{"formula": "K2CdAu4S4", "sg": "Ibam", "xc": "r2SCAN", "phonon free energy at 50 K [meV/atom]": 25, "phonon free energy at 100 K [meV/atom]": 18, "phonon free energy at 200 K [meV/atom]": -11, "phonon free energy at 298 K [meV/atom]": -50, "phonon free energy at 600 K [meV/atom]": -213, "phonon free energy at 1000 K [meV/atom]": -489}
{"formula": "Mg2Rh", "sg": "I4/mmm", "xc": "r2SCAN", "phonon free energy at 50 K [meV/atom]": 39, "phonon free energy at 100 K [meV/atom]": 36, "phonon free energy at 200 K [meV/atom]": 22, "phonon free energy at 298 K [meV/atom]": -3, "phonon free energy at 600 K [meV/atom]": -120, "phonon free energy at 1000 K [meV/atom]": -334}
{"formula": "cotunnite-type thorium disulphide", "xc": "r2SCAN", "phonon free energy at 50 K [meV/atom]": 34, "phonon free energy at 100 K [meV/atom]": 30, "phonon free energy at 200 K [meV/atom]": 12, "phonon free energy at 298 K [meV/atom]": -17, "phonon free energy at 600 K [meV/atom]": -148, "phonon free energy at 1000 K [meV/atom]": -380}
{"formula": "Ag2(NH3)4SO4", "sg": "P-421c", "xc": "r2SCAN+rVV10", "phonon free energy at 50 K [meV/atom]": 210, "phonon free energy at 100 K [meV/atom]": 208, "phonon free energy at 200 K [meV/atom]": 200, "phonon free energy at 298 K [meV/atom]": 188, "phonon free energy at 600 K [meV/atom]": 127, "phonon free energy at 1000 K [meV/atom]": 9}
{"formula": "ZrNb3O6", "sg": "R-3", "xc": "r2SCAN", "phonon free energy at 50 K [meV/atom]": 67, "phonon free energy at 100 K [meV/atom]": 66, "phonon free energy at 200 K [meV/atom]": 59, "phonon free energy at 298 K [meV/atom]": 44, "phonon free energy at 600 K [meV/atom]": -36, "phonon free energy at 1000 K [meV/atom]": -199}
{"formula": "AgBi2S3Cl", "sg": "P2_1/m", "xc": "r2SCAN", "phonon free energy at 50 K [meV/atom]": 24, "phonon free energy at 100 K [meV/atom]": 17, "phonon free energy at 200 K [meV/atom]": -10, "phonon free energy at 298 K [meV/atom]": -47, "phonon free energy at 600 K [meV/atom]": -207, "phonon free energy at 1000 K [meV/atom]": -477}
{"formula": "YAgP2Se6", "sg": "P-31c", "xc": "r2SCAN+rVV10", "phonon free energy at 50 K [meV/atom]": 31, "phonon free energy at 100 K [meV/atom]": 24, "phonon free energy at 200 K [meV/atom]": 0.0, "phonon free energy at 298 K [meV/atom]": -35, "phonon free energy at 600 K [meV/atom]": -185, "phonon free energy at 1000 K [meV/atom]": -443}
{"formula": "Cu3PSe4", "sg": "I-42m", "xc": "r2SCAN", "phonon free energy at 50 K [meV/atom]": 29, "phonon free energy at 100 K [meV/atom]": 24, "phonon free energy at 200 K [meV/atom]": 3, "phonon free energy at 298 K [meV/atom]": -29, "phonon free energy at 600 K [meV/atom]": -171, "phonon free energy at 1000 K [meV/atom]": -419}
{"formula": "ordered Sn0.25Ge0.25Si0.5", "sg": "I-42d", "xc": "r2SCAN", "phonon free energy at 50 K [meV/atom]": 44, "phonon free energy at 100 K [meV/atom]": 41, "phonon free energy at 200 K [meV/atom]": 26, "phonon free energy at 298 K [meV/atom]": 2, "phonon free energy at 600 K [meV/atom]": -112, "phonon free energy at 1000 K [meV/atom]": -322}
{"formula": "CsHSeO4", "sg": "P21/c", "xc": "r2SCAN", "phonon free energy at 50 K [meV/atom]": 96, "phonon free energy at 100 K [meV/atom]": 92, "phonon free energy at 200 K [meV/atom]": 75, "phonon free energy at 298 K [meV/atom]": 51, "phonon free energy at 600 K [meV/atom]": -54, "phonon free energy at 1000 K [meV/atom]": -243}
{"formula": "BaIn2F8", "sg": "C2/m", "xc": "r2SCAN", "phonon free energy at 50 K [meV/atom]": 47, "phonon free energy at 100 K [meV/atom]": 45, "phonon free energy at 200 K [meV/atom]": 32, "phonon free energy at 298 K [meV/atom]": 11, "phonon free energy at 600 K [meV/atom]": -95, "phonon free energy at 1000 K [meV/atom]": -294}
{"formula": "copper(II) cyanamide", "sg": "Cmcm", "xc": "r2SCAN+rVV10", "phonon free energy at 50 K [meV/atom]": 101, "phonon free energy at 100 K [meV/atom]": 99, "phonon free energy at 200 K [meV/atom]": 90, "phonon free energy at 298 K [meV/atom]": 74, "phonon free energy at 600 K [meV/atom]": -6, "phonon free energy at 1000 K [meV/atom]": -163}
{"formula": "LaAsO3", "sg": "P2_1/m", "xc": "r2SCAN", "phonon free energy at 50 K [meV/atom]": 58, "phonon free energy at 100 K [meV/atom]": 56, "phonon free energy at 200 K [meV/atom]": 44, "phonon free energy at 298 K [meV/atom]": 23, "phonon free energy at 600 K [meV/atom]": -77, "phonon free energy at 1000 K [meV/atom]": -267}
{"formula": "ZrNi2Si2", "sg": "I4/mmm", "xc": "r2SCAN", "phonon free energy at 50 K [meV/atom]": 47, "phonon free energy at 100 K [meV/atom]": 45, "phonon free energy at 200 K [meV/atom]": 34, "phonon free energy at 298 K [meV/atom]": 13, "phonon free energy at 600 K [meV/atom]": -92, "phonon free energy at 1000 K [meV/atom]": -288}
{"formula": "ZrCuSiP", "sg": "P4/nmm", "xc": "r2SCAN", "phonon free energy at 50 K [meV/atom]": 43, "phonon free energy at 100 K [meV/atom]": 41, "phonon free energy at 200 K [meV/atom]": 29, "phonon free energy at 298 K [meV/atom]": 7, "phonon free energy at 600 K [meV/atom]": -101, "phonon free energy at 1000 K [meV/atom]": -303}
{"formula": "α-dilanthanum trisulfide", "xc": "r2SCAN+rVV10", "phonon free energy at 50 K [meV/atom]": 32, "phonon free energy at 100 K [meV/atom]": 28, "phonon free energy at 200 K [meV/atom]": 10, "phonon free energy at 298 K [meV/atom]": -19, "phonon free energy at 600 K [meV/atom]": -150, "phonon free energy at 1000 K [meV/atom]": -383}
{"formula": "PdAuTeO6", "sg": "C2/c", "xc": "r2SCAN", "phonon free energy at 50 K [meV/atom]": 68, "phonon free energy at 100 K [meV/atom]": 66, "phonon free energy at 200 K [meV/atom]": 57, "phonon free energy at 298 K [meV/atom]": 41, "phonon free energy at 600 K [meV/atom]": -45, "phonon free energy at 1000 K [meV/atom]": -214}
{"formula": "Ca5Zr3F22", "sg": "P2_12_12", "xc": "r2SCAN", "phonon free energy at 50 K [meV/atom]": 52, "phonon free energy at 100 K [meV/atom]": 50, "phonon free energy at 200 K [meV/atom]": 40, "phonon free energy at 298 K [meV/atom]": 20, "phonon free energy at 600 K [meV/atom]": -78, "phonon free energy at 1000 K [meV/atom]": -265}
{"formula": "ordered W0.5Mo0.5Se2", "sg": "P-6m2", "xc": "r2SCAN+rVV10", "phonon free energy at 50 K [meV/atom]": 36, "phonon free energy at 100 K [meV/atom]": 33, "phonon free energy at 200 K [meV/atom]": 18, "phonon free energy at 298 K [meV/atom]": -8, "phonon free energy at 600 K [meV/atom]": -130, "phonon free energy at 1000 K [meV/atom]": -350}
{"formula": "CsBaVS4", "sg": "Pnma", "xc": "r2SCAN+rVV10", "phonon free energy at 50 K [meV/atom]": 34, "phonon free energy at 100 K [meV/atom]": 28, "phonon free energy at 200 K [meV/atom]": 5, "phonon free energy at 298 K [meV/atom]": -28, "phonon free energy at 600 K [meV/atom]": -170, "phonon free energy at 1000 K [meV/atom]": -418}
{"formula": "Nb3O7F", "sg": "Cm", "xc": "r2SCAN", "phonon free energy at 50 K [meV/atom]": 71, "phonon free energy at 100 K [meV/atom]": 69, "phonon free energy at 200 K [meV/atom]": 61, "phonon free energy at 298 K [meV/atom]": 46, "phonon free energy at 600 K [meV/atom]": -36, "phonon free energy at 1000 K [meV/atom]": -200}
{"formula": "La2YSbO7", "sg": "Imma", "xc": "r2SCAN", "phonon free energy at 50 K [meV/atom]": 59, "phonon free energy at 100 K [meV/atom]": 57, "phonon free energy at 200 K [meV/atom]": 46, "phonon free energy at 298 K [meV/atom]": 27, "phonon free energy at 600 K [meV/atom]": -68, "phonon free energy at 1000 K [meV/atom]": -251}
{"formula": "ordered Ga0.5Al1.5O3", "sg": "R-3", "xc": "r2SCAN", "phonon free energy at 50 K [meV/atom]": 88, "phonon free energy at 100 K [meV/atom]": 87, "phonon free energy at 200 K [meV/atom]": 83, "phonon free energy at 298 K [meV/atom]": 74, "phonon free energy at 600 K [meV/atom]": 15, "phonon free energy at 1000 K [meV/atom]": -117}
{"formula": "VSb3Se8", "sg": "R-3m", "xc": "r2SCAN+rVV10", "phonon free energy at 50 K [meV/atom]": 25, "phonon free energy at 100 K [meV/atom]": 20, "phonon free energy at 200 K [meV/atom]": -3, "phonon free energy at 298 K [meV/atom]": -37, "phonon free energy at 600 K [meV/atom]": -186, "phonon free energy at 1000 K [meV/atom]": -443}